At the RPBE//rev-vdW-DF2 level, the reaction Ni(Me-amd)2(g) + 3 SiH2Cl2(g) → NiSi(s) + 2 CH3NC(CH3)NCH2(g) + 2 SiHCl3(g) + 3 H2(g) (Me-amd: N,N'-dimethylacetamidinate) (remark: this method missed its lab check, putting depositions too far uphill) shows an electronic reaction energy of 0.53 eV, a reaction free energy with each gas at 1 bar (200 °C) of -1.60 eV, a reaction free energy with each gas at 1 bar (300 °C) of -1.96 eV and a reaction free energy with each gas at 1 bar (400 °C) of -2.32 eV. At the optB88-vdW//rev-vdW-DF2 level, the SiCl2/Mo(111) adsorption system (remark: the same calculation in rev-vdW-DF2 missed its lab check; some starts fell apart, so it may be short-lived) shows an adsorption energy (negative if bound) of -3.40 eV and a formation energy (against HCl(g), SiH4(g) and H2(g)) of -3.66 eV. According to PBEsol, Sn6/H-Si(111), with one H on every top Si atom (minimum-energy configuration found, non-reacted with the surface) (remark: the same calculation in r2SCAN+rVV10 missed its lab check; a cluster changed between flat and heaped in this method; the flat form isn't level) has a binding energy per atom against isolated adatoms (positive if bound) of 1.94 eV. At the LDA level, Be and Sn co-doped wurtzite AlN (12.5% and 12.5% of cation sites, respectively) (stress-free, Al36Be6Sn6N48 SQS supercell, one configuration) (remark: the same calculation in r2SCAN+rVV10 missed its lab check) shows an optical permittivity perpendicular to c of 4.94 and an optical permittivity along c of 5.24. According to r2SCAN+rVV10, (Y, Sc)-codoped HfO2 in the antipolar Pbca structure (3.12% and 3.12% cation substitution, respectively, with compensating vacancies at 1.56% of O sites) (stress-free, Hf30YScO63 SQS supercell, one configuration) has an effective coordination number of Y of 6.8, a mean bond length of Y of 2.259 Å, an effective coordination number of Hf of 6.8, a mean bond length of Hf of 2.131 Å, an effective coordination number of Sc of 5.9 and a mean bond length of Sc of 2.117 Å. At the PBEsol ΔSCF on r2SCAN+rVV10 geometries level, a surface O atom (bonded to Si, and to Al of the adsorbate; 0.4 Å below the adsorbate-free surface's top heavy atom) beside the adsorbed product of the step O-AlMe(OiPr)* + NH3 → O-Al(NH2)(OiPr)* + CH4 (earlier: AlMe2(OiPr) monomer binds at O-H and loses Me as CH4) on α-cristobalite SiO2(101) surface with 4.9 single silanol groups per nm² (θ = 0.61 nm⁻²) (remark: its lab check passed, but had no case like this; the product may have lower forms) shows a core-level O 1s binding energy (from the vacuum level of the adsorbate-free surface, calibrated to one measured line) of 536.92 eV and a core-level O 1s binding-energy shift (relative to the substrate's own line) of -1.02 eV. At the transition-state theory on r2SCAN+rVV10 level, tetrakis(dimethylamido)hafnium adsorbed on a full inhibitor layer of acetylacetone (enol) (bound by Hacac + OH* → C5H7O2* + H2O; 3.3 per nm²), less one molecule per cell, on a-HfO2 (6.7 OH/nm²) (1.19 nm² surface unit cell, gas-phase pressure of 10 Pa) (remark: not checked against measurements; one patch of a glass that a learned potential made; with estimated vibrations) shows a log10 of the equilibrium fractional coverage by the intact molecule, ignoring reactions (250 °C) of -8.8. According to LAK on r2SCAN geometries, an O atom (bonded to 3 Ga; 3.84 Å from the defect) at an O vacancy (charge 0; the missing O was bonded to 3 Ga; nearest metals Ga at 1.5 Å, Ga at 1.7 Å, Ga at 2.2 Å, Ga at 3.3 Å and Ga at 3.5 Å) in glassy Ga2O3 (remark: such values missed their lab check; a learned potential made the glass) has a quadrupole coupling C_Q of ¹⁷O of 5.00 MHz. According to optB88-vdW//r2SCAN+rVV10, bis(ethylcyclopentadienyl)ruthenium adsorbed on a full inhibitor layer of isopropanol (bound by iPrOH → C3H7O* + ½ H2; 5.0 per nm²), less one molecule per cell, on clean TiN(100) (1.78 nm² supercell) (remark: not checked against measurements) has a molecular adsorption energy (negative if bound) of -0.98 eV. At the r2SCAN level, self-trapped holes (a peroxide at charge +2) in amorphous InGaZnO4 (cooled at 3 K/ps) (on atoms within a few Å of an O site at the top of the valence band, originally bonded to Ga at 1.82 Å, Zn at 1.89 Å, Zn at 1.90 Å) (remark: a learned potential made the glass; not checked against measurements, and a related check on crystals missed; a single hole may be bound too weakly; one site in one model; includes a lasting rearrangement of the glass; the holes would rather be in the valence band) shows an effective correlation energy U of -0.23 eV. At the RPBE//rev-vdW-DF2 level, N2H4(ads) → NH2NH(ads) + H(ads) on Rh(111) at a CH2CHCH2 precoverage of 2.0 nm⁻² (surface cell area 1.01 nm²) shows an activation barrier from the adsorbed reactant of 0.95 eV, a reverse activation barrier from the separately adsorbed products of 1.09 eV and an energy of the transition state less that on the clean surface, both relative to the gas of 0.27 eV. At the optB88-vdW//rev-vdW-DF2 level, C2H4* → 2 CH2* on Si-terminated NbSi2(10-12) (remark: not checked against measurements) shows a reaction energy (each species adsorbed separately) of -0.30 eV. According to LAK on r2SCAN geometries, an O atom (neighbours Zn at 1.86 Å (which has 3 O), Zn at 1.90 Å (4 O), Zn at 1.94 Å (4 O); 2.72 Å from the defect) at an O vacancy holding one H (charge -1; as H on metal; the missing O was bonded to 1 In, 1 Ga and 1 Zn; nearest metals Ga at 2.1 Å, Zn at 2.3 Å, Zn at 3.1 Å, In at 3.4 Å and Zn at 3.5 Å) in amorphous In-Ga-Zn oxide (In:Ga:Zn = 1:3:6) (remark: such values missed their lab check; a learned potential made the glass; it may ionize in a larger cell; metals trap two of the electrons, and in HSE06 such forms are almost never as stable as charge +1) has a quadrupole coupling C_Q of ¹⁷O of 4.08 MHz and a field-gradient asymmetry η of 0.27. At the HSE06 on r2SCAN+rVV10 geometries level, polar orthorhombic (Pca21) Hf0.5Zr0.5O2 with Ge on 6.25% of the cation sites (polar-phase (001) in-plane lattice, ε_∥ = +3%, this phase in its lowest-energy epitaxial orientation, single quasirandom Hf15Zr15Ge2O64 supercell) (remark: not checked against measurements; the best-oriented polar phase is strongly distorted) shows a calculated band gap (counting any defect levels) of 5.7 eV. At the binary-encounter-Bethe (BEB) theory on Hartree-Fock orbitals with an ωB97M-V threshold level, gaseous WF6(PMe3) (name: hexafluoro(trimethylphosphine)tungsten) (remark: not checked against measurements; Hartree-Fock's electronic state may differ from DFT's) shows a peak total electron-impact ionization cross section of 19.1 Å² and an electron energy at the peak of the ionization cross section of 101 eV. According to r2SCAN-D4//ωB97X-D3(BJ), gaseous OsI2 (name: osmium diiodide) (remark: not checked against measurements; probably a little low, as the bonds to iodine come out too short) has a vertical electron affinity of 2.78 eV and an anion vertical detachment energy of 2.83 eV.